Computed values

With r2SCAN meta-GGA, we obtain for Cu2NbRh2W (Imm2, no. 44) a volume per atom of 14.1 Å3/atom.
With PET-OMat-S (machine-learned potential), we obtain for HfPtCuIn (F-43m) a volume per atom of 17.3 Å3/atom.
With rev-vdW-DF2, we obtain for ZrTiSe3Te (Cm) (at 3 GPa) a volume per atom of 22.9 Å3/atom.
With HSE06+D3(BJ), we obtain for 2H-NbS2 (P63/mmc) (started as trigonal prismatic (2H)) a volume per atom of 18.3 Å3/atom.
With rev-vdW-DF2, we obtain for AlBa2Pd2 (Fdd2, no. 43) a volume per atom of 27.2 Å3/atom.
With DFT (PBEsol), we obtain for Ba2BiMg2P2SbSr2 (Cm, no. 8) a volume per atom of 31.8 Å3/atom.
With DFT (PBEsol), we obtain for Rb2InAuH6 (I4/mmm) a volume per atom of 14.1 Å3/atom.
With DFT (PBEsol), we obtain for CaF6Tc (R-3, no. 148) (-1% biaxial strain in the (0001) plane) a volume per atom of 17.9 Å3/atom.